Computed values

With DD-r2SCANH with spin-orbit coupling, we obtain for PbTh3O7 (space group P21/m, #11) a DD-r2SCANH minimum direct gap minus fundamental gap of 0.29 eV.
Calculations on LiSi2N3 (space group Cmc21, #36) with DD-r2SCANH yield a DD-r2SCANH minimum direct gap minus fundamental gap of 0.51 eV.
Calculations on BeGaBS4 (space group I-4) with DD-r2SCANH with spin-orbit coupling yield a DD-r2SCANH minimum direct gap minus fundamental gap of 0.10 eV.
Calculations on calcite-type GaBO3 (space group R-3c) with DD-r2SCANH with spin-orbit coupling yield a DD-r2SCANH minimum direct gap minus fundamental gap of 0.00 eV.
Calculations on Na3AlF6 (space group Fm-3m, #225) with DD-r2SCANH yield a DD-r2SCANH minimum direct gap minus fundamental gap of 0.00 eV.
With DD-r2SCANH with spin-orbit coupling, we obtain for SrSb2O4 (space group C2, #5) a DD-r2SCANH minimum direct gap minus fundamental gap of 0.00 eV.
With DD-r2SCANH with spin-orbit coupling, we obtain for Ba2SrHf2SnO9 (space group P-3m1, #164) a DD-r2SCANH minimum direct gap minus fundamental gap of 0.23 eV.
Calculations on KInSe2 (space group R-3m, #166) with DD-r2SCANH with spin-orbit coupling yield a DD-r2SCANH minimum direct gap minus fundamental gap of 0.11 eV.
Calculations on Mg3B2N4 (space group Ibam) with DD-r2SCANH yield a DD-r2SCANH minimum direct gap minus fundamental gap of 0.10 eV.
With DD-r2SCANH with spin-orbit coupling, we obtain for Nb2Br7Cl (space group Cc, #9) a DD-r2SCANH minimum direct gap minus fundamental gap of 0.07 eV.
With DD-r2SCANH, we obtain for AlSi2O5(OH) (space group P-1) a DD-r2SCANH minimum direct gap minus fundamental gap of 0.14 eV.
With DD-r2SCANH with spin-orbit coupling, we obtain for Pb2O(TeO3) (space group C2/m) a DD-r2SCANH minimum direct gap minus fundamental gap of 0.18 eV.
Calculations on Ca2AlCl7 (space group C2, #5) with DD-r2SCANH yield a DD-r2SCANH minimum direct gap minus fundamental gap of 0.16 eV.
Calculations on ZnSc2Se4 (space group Fd-3m, #227) with DD-r2SCANH with spin-orbit coupling yield a DD-r2SCANH minimum direct gap minus fundamental gap of 0.00 eV.
With DD-r2SCANH with spin-orbit coupling, we obtain for Na4LiAu3O4 (space group Pmn21, #31) a DD-r2SCANH minimum direct gap minus fundamental gap of 0.43 eV.
Calculations on Na2MgSc2S5 (space group R3m, #160) with DD-r2SCANH yield a DD-r2SCANH minimum direct gap minus fundamental gap of 0.73 eV.
With DD-r2SCANH with spin-orbit coupling, we obtain for Rb2Lu3AuO6 (space group R-3m, #166) a DD-r2SCANH minimum direct gap minus fundamental gap of 0.00 eV.
With DD-r2SCANH with spin-orbit coupling, we obtain for Cs2LiAcBr6 (space group Fm-3m, #225) a DD-r2SCANH minimum direct gap minus fundamental gap of 0.00 eV.
With DD-r2SCANH with spin-orbit coupling, we obtain for LaSiBO5 stillwellite (space group P31, #144) a DD-r2SCANH minimum direct gap minus fundamental gap of 0.00 eV.
Calculations on Ag2SiP2 (space group I-42d, #122) with DD-r2SCANH with spin-orbit coupling yield a DD-r2SCANH minimum direct gap minus fundamental gap of 0.02 eV.
Calculations on TlBaLuF6 (space group P-6, #174) with DD-r2SCANH with spin-orbit coupling yield a DD-r2SCANH minimum direct gap minus fundamental gap of 0.00 eV.
With DD-r2SCANH with spin-orbit coupling, we obtain for Sr2(HSO4)2(SO4) (space group C2/c, #15) a DD-r2SCANH minimum direct gap minus fundamental gap of 0.10 eV.
With DD-r2SCANH with spin-orbit coupling, we obtain for Cs2SnI4 (space group I4/mmm) a DD-r2SCANH minimum direct gap minus fundamental gap of 0.00 eV.
Calculations on B4O5F2 (space group Cmc21, #36) with DD-r2SCANH yield a DD-r2SCANH minimum direct gap minus fundamental gap of 0.22 eV.